Calculated properties

ordered LiCl₀.₅I₀.₅ in I4̄2d, -3% biaxial strain in the (001) plane by vdW-DF3-opt1 -> atomic volume 25 A^3/atom